Task: estimate the DFT-r2SCAN result for V₂AuGe [No. 75].
Answer: density 10.14 g/cm3, signed distance to the hull of all other phases (positive above) 100 meV atom⁻¹, cohesive energy per atom 4.39 eV/atom and D(E_F) 0.49 per eV per atom

Q: What does DFT-r2SCAN give for ScNb₃Fe₈ [No. 160]?
A: The enthalpy of formation is -0.06 eV/atom.

Q: What does DFT-r2SCAN give for Ca₃SnO₄ [No. 2]?
A: The calculated E_gap is 0.89 eV.

Q: What does DFT-r2SCAN give for CaAl5P3 [P21/m]?
A: The enthalpy of formation is -0.60 eV/atom.